Simulation summary

Q: What does r²SCAN on r²SCAN+rVV10 geometries give for a freestanding HfO2 membrane with (111) faces and 3 cation layers, derived from the monoclinic P21/c polymorph (in-plane lattice relaxed, with areas as cut, bare) (remark: not checked against measurements)?
A: The surface formation energy (mean of both faces) is 1.4 J/m^2, the energy with respect to the bulk monoclinic (P21/c) phase is 696.5 meV per cation and the magnitude of the vacuum potential step across the slab is 0.00 eV.

Task: estimate the LDA on r²SCAN+rVV10 geometries result for a free-standing (110) film of 8 cation layers cut from polar orthorhombic (Pca21) ZrO2 (polar axis c, at +1.5% biaxial strain, bare) (remark: not checked against measurements).
Answer: surface formation energy (mean of both faces, relative to the equally strained crystal) 1.6 J/m^2, ΔE vs. unstrained bulk m-phase (P21/c) 575.7 meV per cation, E_bulk(parent crystal, same strain) − E_bulk(monoclinic P21/c, unstrained) 84.0 meV per cation and magnitude of the vacuum potential step across the slab 0.00 eV

Q: What does one-shot HSE06 on r²SCAN+rVV10 orbitals and geometries give for a vacuum-separated Hf0.5Zr0.5O2 (101) slab containing 4 cation planes and constructed from the non-centrosymmetric orthorhombic structure (space group Pca2_1) (polar axis c, Hf and Zr in alternate planes, with 1 × (F⁻ added on the positive face and O replaced by F on the negative face) per 37 Å² cell) (remark: not checked against measurements)?
A: The surface formation energy (mean of both faces, relative to the crystal and free HF and H2O at 0 K) is 0.9 J/m^2, the relative energy ΔE with the bulk m-phase (P21/c) and isolated HF and H2O at 0 K as reference states is 595.7 meV per cation, the energy of the parent bulk crystal relative to the bulk monoclinic (P21/c) phase is 66.1 meV per cation, the ΔE per added surface charge pair vs. the bare slab (HF consumed, H2O released, ΔE < 0 is favorable) is -3.557 eV and the ΔIP vs. bare film (bulk VBM reference, mean of both surfaces) is 1.29 eV.